Calculated properties

orthorhombic Al$_{8}$AgNi$_{6}$Co (Cmmm, No. 65) by r2SCAN meta-GGA (remark: doubtful: it includes the strain energy of another functional's geometry) -> ΔH$_{f}$ -0.58 eV/atom
monoclinic Ta$_{2}$P$_{3}$ (C2/m, No. 12) by r2SCAN meta-GGA -> ΔH$_{f}$ -0.65 eV/atom
tetragonal barium titanium trisulfide (BaTiS$_{3}$) (P4mm, No. 99) by RPA@r²SCAN (remark: doubtful: it includes the strain energy of another functional's geometry) -> ΔH$_{f}$ -1.92 eV/atom
trigonal Ir$_{3}$CoGe$_{2}$ (P3m1, No. 156) by DFT (PBEsol) -> ΔH$_{f}$ -0.08 eV/atom